Calculated properties

At the LDA level, HfTiZrS₃Se₃ (R3) (remark: doubtful: it includes the strain energy of another functional's geometry) shows a formation energy per atom of -1.4 eV atom⁻¹.

At the PBEsol level, the (100) surface of MgNb₂S₄ (Pnnm) (film 5.7 angstroms in thickness) shows a calculated minimum vertical band gap of 0.508 eV.

At the r2SCAN level, a neutral Ni vacancy (site 3 of 3) in TaNi7 (P-6m2) (24-atom cell, Ta-rich) shows a formation energy E_f of 1.5 eV.

According to PBEsol, Mn₄Ag₃AuCu₄Al₄ (P4̄3m) (remark: doubtful) has an electronic DOS in a window of about ±0.4 eV centered on the Fermi energy of 0.354 states/eV per atom and a spin polarization near EF of -21.07 %.

At the HSE06 level, Hf substituting for La (4-fold site) in La3Rh2 (R-3) (1 in 18) shows an electronic DOS in a window of about ±0.4 eV centered on the Fermi energy of 0.649 states/eV per atom.

According to r2SCAN, Zr10Cu4InGa (Cmmm) has a D_calc of 7.268 g/cm³, a mean nearest-neighbour distance of 2.879 Å, a lattice parameter a of 6.125 Å, a b of 16.46 Å, a c of 6.122 Å and an avg. distance from In to its 12 NNs of 3.114 Å.

According to HSE06, the (001) surface of TiMnO₄ (P2/c) (film 4.9 angstroms in thickness) (remark: not the ground state) has an electron affinity χ of 5.6 eV.

At the SOGGA level, the (010) surface of Sc₂MnC₂ (C2/m) (film 9.3 angstroms in thickness) shows a calculated E_gap of 0.0 eV.

According to r2SCAN+SOC, the (001) surface of Pd₄Te (P4̄2₁c) (film 14.4 angstroms in thickness) has a work function Φ of 4.7 eV.

At the r2SCAN level, C_S in Ag₄TeO₄S (P2₁3) (substitution level 1/4) (remark: doubtful: the moment doesn't fit the electron count, so bands are partly filled on this k-mesh) shows a M_tot per cell of 1.821 μB and a maximum atom-resolved spin moment of 0.185 μB.

At the HSE06 level, the (100) surface of Ba₃Sr₃Mg₂ (Immm) (film 8.9 angstroms in thickness) (remark: doubtful: it includes the strain energy of another functional's geometry) shows an E_surf of 0.4 J m⁻².

According to r2SCAN+SOC, the (101̄1) surface of HfCu₂ (P6/mmm) (film 20.1 angstroms in thickness) has an electronic DOS in a window of about ±0.2 eV centered on the Fermi energy of 0.564 states/eV per atom.

At the HISS level, Au substituting for Pd in Ta3Pd2 (I4/mmm) (10% Au) shows an electronic DOS in a window of about ±0.4 eV centered on the Fermi energy of 0.501 states/eV per atom.

According to HLE17, Pd₂SnPbF₁₂ (R3̄m) has a me* of 0.88 m₀.

At the HSE06 level, a slab model of the (001) surface of LuVO₄ (around 8 Å in thickness, indices relative to the ordered structure's axes, outermost O exchanged for S) shows a calculated E_gap of 1.9 eV.

According to r2SCAN+rVV10, the (110) surface of MnGa₂O₄ (C2/m) (film 11.5 angstroms in thickness) (remark: not the ground state) has an E_surf of 1.3 J m⁻².